Compound  Space group  System  Functional  Remark  Result
OsAl  Pm-3m  free-standing [111] NW (diameter 0.45 nm), 6-atom Al3Os3 repeat unit  r²SCAN  another spin state competes  g(E_F), electronic density of states per atom at the Fermi level 0.642 states/(eV atom)
Al(CH3CH(CH2)CH3)2(Me-AMD) adsorbed on the Al/Co-terminated CoAl(110) surface  -  Me-amd: N,N'-dimethylacetamidinate  detailed balance with unit sticking on rev-vdW-DF2  this method missed its lab check on binding energies; the program warned about an electronic state  log10 of the thermal desorption rate constant k_des in s⁻¹ at 200 °C -1.2; log10 of the thermal desorption rate constant k_des in s⁻¹ at 300 °C 2.8
surface reaction SiH3CH3_ad → SiH2CH3_ad + H_ad on Si-terminated Mo3Si(110) in the presence of 11.1 coadsorbed C per nm²  -  cell cross-section 1.35 nm^2  RPBE//rev-vdW-DF2  the layer has a lower arrangement that the search missed; the surface itself rearranges; counts from the reactant's rearranged layer; may include a further rebuilding of the surface; it binds differently on the clean surface  coverage-induced shift of the transition-state energy from its clean-surface value, both relative to the gas phase 1.22 eV
otherwise H-covered Si(110)  -  band of the Si-H stretch of SiH bonded to three Si (4 modes per cell) at the reacting site after the step BCl3(g) → BCl2* + Cl* (at two bonded surface atoms (bare Si and bare Si)), 1.3 nm² cell  rev-vdW-DF2  the product may have lower forms  avg. bond length (stretching bonds) 1.502 angstrom
gaseous Zn(allyl)2  -  name: bis(allyl)zinc  B2GP-PLYP-D3(BJ)//ωB97X-D3(BJ)  not checked against measurements  AEA 0.03 eV; VDE (anion) 0.73 eV
NH2/NH-terminated a-Si3N4 (4.3 NH2 nm⁻², 4.3 NH nm⁻²)  -  etch step (*N)SiF3 + H2O(g) → *NH + SiF3(OH)(g) (H2O breaking the last Si-N back bond; once the site has reacted with 2 HF), scission of the 1.67 Å bond at the Si with starting bonds Si-F 1.58, 1.58, 1.58 Å and Si-N 1.67 Å, in-plane cell area 1.16 nm²  transition-state theory on RPBE//r²SCAN+rVV10  r2SCAN+rVV10 missed its lab check on barriers; a lower path may exist; its edge-sharing tetrahedra may be unusually reactive; one patch of a glass that a learned potential made; one site of one small amorphous model; the surface is metastable, as it has a lower form  common logarithm of the rate in s⁻¹ per empty site for crossing the barrier from the gas at 1 Torr and 25 °C -20.3; common logarithm of the rate in s⁻¹ per empty site for crossing the barrier from the gas at 1 Torr and 250 °C -10.9; common logarithm of the rate in s⁻¹ per empty site for crossing the barrier from the gas at 1 Torr and 600 °C -5.7
m-HfO2  -  In_Hf–Lu_Hf center, spin-polarized, total moment 0 μB at charge state 0 and 1 μB at charge state -1  HSE  one charge is never the lowest (negative U); the carrier changes its orbital on the way; one vibration describes it poorly; the host also self-traps holes; from an extrapolated curve; such barriers missed their lab check, and real ones can be far lower  Marcus barrier for hole capture in charge state -1 0.22 eV
[Cu(CN)2(H2O)]- in aqueous media  -  T-shaped, singlet, ligand bound by 2 C; ligand, in any protonation state: cyanide  B3LYP-D4/C-PCM with no outer waters  -  maximum harmonic vibrational wavenumber 3844 cm⁻¹
outdiffusion of oxygen at the NbSi2(10-12) surface with Si termination  -  4.9 oxygen adatoms per square nanometer (5 per cell), all left on the surface but the most weakly bound, which reaches its best buried site no deeper than 2.15 Å from its best site 2.15 to 4.3 Å down  r²SCAN+rVV10 on rescaled rev-vdW-DF2 geometries  not checked against measurements; not the effective barrier, as the route passes a lower minimum that would trap the atom  saddle-point energy relative to the initial site, ZPE not included 0.90 eV
TaSi2  P6222  point defect Rh_Si  r²SCAN  not checked against measurements  solution energy of Rh relative to bulk Rh and bulk Si 0.68 eV
β-Ga2O3  C2/m  Li on Ga's site next to Zr on Ga's site, charge 0, spin 1/2, on the Ga site with 4 O at a mean 1.84 Å and the Ga site with 6 O at a mean 2.00 Å, about C1 symmetry, nucleus: O with 2 Ga at 1.89 to 2.00 Å and 1 Li at 1.94 Å, with the most spin  HSE  -  ¹⁷O isotropic hyperfine coupling constant -60.5 MHz; anisotropic ¹⁷O hyperfine coupling constant b (A∥ = a + 2b) -126 MHz; oxygen-17 quadrupole coupling constant (QCC) -12.4 MHz; η_Q 0.54; spin-up minus spin-down electron count in the atom's Voronoi cell 0.825 electrons; s-projected spin magnetization within the atom's PAW sphere 0.013 electrons
α-quartz SiO2(0001) with 9.7 geminal SiOH/nm²  -  band of the bend of OH bonded to Si (the higher in wavenumber of 2 such; 3 modes per cell) at the reacting site after the step O-H* + HfCl4 → O-HfCl3* + HCl, supercell cross-section 1.4 nm²  rev-vdW-DF2  such values missed their lab check in r2SCAN+rVV10; the product may have lower forms  intensity-weighted average harmonic wavenumber 1047 cm⁻¹
W  Im-3m  ordered substitutional alloy with P occupying 1/16 of the W sites, uncharged W15P ordered cell, symmetry Pm-3m  RPBE  -  average lattice constant a (per host unit cell) 3.179 angstrom
amorphous In-Ga-Zn oxide (In:Ga:Zn = 1:2:1)  -  O atom (bonded to 2 Ga and 1 Zn; 3.37 Å from the defect) at an O vacancy holding one H (charge -1; as H on metal; the missing O was bonded to 2 Ga and 1 Zn; nearest metals Ga at 1.4 Å, Ga at 2.1 Å, Zn at 2.6 Å, Ga at 2.9 Å and Ga at 3.1 Å)  r²SCAN  not checked against measurements; a learned potential made the glass; it may ionize in a larger cell; metals trap two of the electrons, and in HSE06 such forms are almost never as stable as charge +1; without the cell's charged background, about 0.2 eV higher per unit of positive charge; with the core hole its sign may differ  initial-state O 1s core-level binding energy shift relative to the O average in the defect-free film 0.31 eV; initial-state O 1s core-level binding energy shift relative to the same atom in the defect-free structure 0.05 eV
zinc-blende ZnSe  F-43m  Ti on Zn's site, in its lowest form at each charge  r²SCAN  not checked against measurements  trace of the relaxation volume tensor for q = +2, E_F at the VBM 14.5 Å3; relaxation volume ΔV_rel of the +2 charge state, Fermi energy at the conduction band edge 35.5 Å3; strain derivative of the defect formation energy, dE_f/dε, for biaxial tension in the (001) plane, q = +2, E_F at the VBM -49 meV/%; rate of change of formation energy with axial tensile strain, stress applied along [110] only, charge +2, electron chemical potential at the valence band maximum -25 meV/%
TS1 for Si–O cleavage by H3PO4 in the SiO2 cluster model SiF3-OSiH3 in aqueous solution  -  1 further explicit water, etchant at 1 mol/L, associative path; at this point: Si-O forms  B3LYP-D4/C-PCM  -  Si-O bond distance (bond to the leaving group) 1.600 angstrom; absolute value of the imaginary frequency 142 cm⁻¹; d(Si–O) of the forming bond 2.270 angstrom; angle between the incoming and leaving groups at the reaction center 82 °
gaseous YCl2(NEtMe)  -  name: dichloro(ethylmethylamido)yttrium  binary-encounter-Bethe (BEB) theory on G0W0 levels//ωB97X-D3(BJ)  not checked against measurements  peak total electron-impact ionisation cross-section 22.9 Å²; incident electron energy at maximum ionization cross section 70 eV
gas-phase reaction of Rh(C2H4)2(acac) with CH4 to give RhH(C2H4)2(acac)(CH3)  -  acac: acetylacetonate  ωB97M-V//ωB97X-D3(BJ)  -  κ_Eckart (highest TS, 100 °C) 1.8; κ_Eckart (highest TS, 200 °C) 1.4; κ_Eckart (highest TS, 300 °C) 1.3; κ_Eckart (highest TS, 400 °C) 1.2
polar o-HfO2 co-doped on the cation sublattice with Al (3.12%) and P (3.12%)  -  zero external stress, single Hf30AlPO64 SQS cell, concerted ferroelectric switching by O migration across the cation layers via Pbcm  r²SCAN  the same calculation in r2SCAN+rVV10 missed its lab check; a more distorted form of the stress-free polar phase is lower; real films switch at far lower fields  intrinsic coercive field for forward switching, from the steepest slope of the energy path 34.8 MV/cm; ideal coercive field from the steepest point of the switching energy profile, backward 35.7 MV/cm
TaN  P-62m  Cu hopping between interstitial positions  RPBE on r²SCAN geometries  not checked against measurements  diffusion barrier along [001] 2.22 eV; migration energy for three-dimensional diffusion 2.67 eV; E_int − E_min, with E_int for the true interstitial and E_min for the lowest-energy form, on a host site 0.71 eV; interstitial migration energy E_m along a path that never takes a substitutional site 1.51 eV
amorphous In-Ga oxide (In:Ga = 2:1)  -  O atom (bonded to 2 In and 1 Ga; 3.24 Å from the defect) at an O vacancy (charge +2; the missing O was bonded to 1 In and 2 Ga; nearest metals Ga at 2.1 Å, Ga at 2.2 Å, In at 2.3 Å, Ga at 3.2 Å and In at 3.5 Å)  r²SCAN  such values missed their lab check; a learned potential made the glass  ¹⁷O quadrupole coupling constant (C_Q) 5.03 MHz; asymmetry parameter η of the electric field gradient tensor 0.14
wurtzite AlN  P63mc  Ca_Al–Mg_Al center, charge -1, spin 1/2, about Cs symmetry, nucleus: N with 2 Al at 1.86 Å, 1 Mg at 2.08 Å and 1 Ca at 2.19 Å, with the most spin  DD-PBE0 on HSE06 geometries  -  a_iso(¹⁴N) 20.7 MHz; ¹⁴N dipolar HFCC A_dip (A∥ = A_iso + 2A_dip) 36.3 MHz; e²Qq/h (¹⁴N) 5.59 MHz; spin-up minus spin-down electron count in the atom's Voronoi cell 0.774 electrons
GaSb  F-43m  under a constant hydrostatic tension of 2 GPa, in tension along [100], other stresses relaxed, stress and strain counted from the hydrostatic state  r²SCAN  -  ΔH at tensile strain ε = 30% 410.0 meV atom⁻¹; ΔH at tensile strain ε = 32.5% 461.4 meV atom⁻¹; ΔH at tensile strain ε = 35% 510.3 meV atom⁻¹
wurtzite ZnO  P63mc  Ag on Zn's site next to Al on Zn's site, charge +1, C1 symmetry, local vibrational mode: the 7th highest of 8, in a phonon gap  r²SCAN  -  vibration angle of the defect's Al atom with respect to the c-axis 16 °
amorphous 10:1:1 indium-gallium-zinc oxide  -  O atom (of a hydroxyl; neighbours Zn at 1.93 Å (which has 5 O), In at 2.08 Å (6 O); H at 0.996 Å; 1.0 Å from the defect) at interstitial H (charge +1; as a hydroxyl; nearest metals In at 2.6 Å, In at 2.6 Å, Zn at 2.7 Å, In at 2.8 Å and In at 3.3 Å)  r²SCAN  such values missed their lab check; a learned potential made the glass; the sign means little, as η is near 1  ¹⁷O quadrupole coupling constant (C_Q) 4.00 MHz; asymmetry parameter η of the electric field gradient tensor 0.97
Ta4N3  I4/mmm  F hopping between interstitial positions, kick-out of N by F en route, slow direction, weak anisotropy  RPBE + harmonic transition-state theory on rescaled r²SCAN geometries and vibrations  not checked against measurements  log10 of the diffusion coefficient in m²/s at 100 °C -38.6; log10 of the diffusion coefficient in m²/s at 400 °C -24.3; log10 of the diffusion coefficient in m²/s at 800 °C -17.7; Arrhenius activation energy E_a of diffusion at 400 °C 2.37 eV; log10 of the diffusion pre-exponential factor D_0 (m²/s) at 400 °C -6.6
Ge(111), with one H on each top Ge atom  -  band of the umbrella of CH3 bonded to Si (3 modes per cell) at the reacting site after the step Ge-H* + SiMe3(NMe2) → Ge-SiMe3* + HNMe2, 1.2 nm² cell  r²SCAN+rVV10  not checked against measurements; the product may have lower forms  out-of-plane IR intensity per cell 1.9 km/mol
polar o-Hf0.5Zr0.5O2 co-doped on the cation sublattice with Sc (9.38%) and P (9.38%)  -  0 GPa, Hf13Zr13Sc3P3O64 quasirandom supercell, single configuration  r²SCAN+rVV10  -  average clamped static dielectric constant 23.6; static dielectric tensor component ε_11 at fixed strain, with 1 along the long axis a 19.5; low-frequency dielectric constant along [010], clamped cell 25.4; static dielectric constant along the polar c axis at fixed strain 25.9
bare CoSi2(111), ending in a Si-Co-Si trilayer  -  ordered monolayer of the carboxylic acid C13H26O2 (R-COOH → RCOO* + ½ H2, R = dodecyl), areal density 4.1 nm⁻², 2-molecule supercell  optB88-vdW on rev-vdW-DF2 geometries  not checked against measurements  reaction energy per molecule relative to the uncoated surface and gas-phase molecules (negative = favorable) -2.54 eV
monoclinic ZrO2  P21/c  Nb on Zr's site next to a vacancy of O, charge 0, spin 1/2, on the O site with 4 Zr at a mean 2.21 Å, about C1 symmetry, nucleus: O with 1 Nb at 2.04 Å and 2 Zr at 2.07 to 2.14 Å, 2.04 Å from the atom with the most spin  HSE  -  oxygen-17 hyperfine interaction tensor eigenvalue closest to zero 5.96 MHz; oxygen-17 hyperfine interaction tensor eigenvalue with the middle absolute value 7.50 MHz; largest-magnitude principal value of the ¹⁷O hyperfine tensor -7.74 MHz; core-polarisation term of the isotropic ¹⁷O HFCC 2.26 MHz
clean C54-TiSi2(001)  -  C atom (in C9H17N2Zr; bonded to H, 2 C and Zr; one of 5 alike) of reacted ZrCp(NMe2)3 (split into C9H17N2Zr (on Si and Ti) and C2H6N (on Ti)), adsorbed at an areal density of 0.64/nm²  RPBE ΔSCF on r²SCAN+rVV10 geometries  not checked against measurements; the thin slab distorts; the surface is metastable, as it has a lower form; other products may be lower; a charge-transfer final state, so the main line may lie higher  core-level C 1s binding-energy shift (relative to C bonded to H, 2 C and Zr in gaseous ZrCp(NMe2)3, after adding the adsorbate-free surface's work function) -1.23 eV
wet-chemical scission of the organosilicate low-k model compound Si(CH3)2(OH)–OSiH3 at its Si–O bond by HF combined with H3PO4 in aqueous medium  -  3 extra explicit H2O, [preassociated etchant] = 1 M, associative mechanism  B3LYP-D4/C-PCM  this method missed its lab check  free energy difference at 25 °C between the two points that fix the ωB97M-V barrier (upper minus lower) 77.9 kJ/mol